Formula; System; Method; Remark; Result
W replacing Al at the coincident-site interface formed by Al-terminated θ-CuAl2(001) and O-terminated α-quartz SiO2(0001); on the highest-compression Al site, 1 solute per 1.08 nm², 3:5 surface-cell ratio, 15° in-plane rotation, SiO2 under 3.5% and -0.4% strain; r2SCAN meta-GGA; "not checked against measurements; an idealized interface, with no sites tried inside the SiO2; the partner has distorted"; segregation energy relative to a substitutional site in bulk CuAl2 (negative = favorable segregation) 0.62 eV
Ge_Al substitutional defect at the (112) symmetric [1-10]-tilt grain boundary in θ-CuAl2; one solute per 0.83 nm² of boundary area; r2SCAN meta-GGA; not checked against measurements; energy change on moving the solute from a substitutional site in bulk CuAl2 to the most stable segregation site -0.04 eV